Computed values

crystal; space group; case; functional; nearest-neighbor N–In distance [angstrom]; spring constant for stretching between nitrogen and the closest indium atom [eV/Å²]; interatomic distance r(N–In) to the 2nd through 3rd closest In atoms [angstrom]; k_stretch(N–In) for the 2nd–3rd closest In atoms to N [eV/Å²]; d(N–In) for the 4th nearest In atom [angstrom]; spring constant along the line from nitrogen to the 4th closest indium atom [eV/Å²]
bixbyite In2O3; Ia-3; N on O's site, charge -1; r2SCAN; 2.10; 10.1; 2.14; 7.9; 2.17; 7.0